Calculated properties

At the B3LYP-D4/C-PCM with 12 explicit outer waters level, the aqueous species MnI(H₂O)₅⁺ (high-spin octahedral, S = 5/2) shows a mean bond length from Mn to I of 2.939 Å, a mean bond length from Mn to water of 2.241 Å, a number of hydrogen bonds donated to the outer waters of 10 and a number of hydrogen bonds accepted from the outer waters of 6.